DFT results

## FeVSe2 in P-4m2, at 600 K
r2SCAN+rVV10 results
cubic forces at classical thermal displacements percent of harmonic: 25
four phonon percent of heat carrying phonons scattering: 11
tunnelling percent of conductivity: 2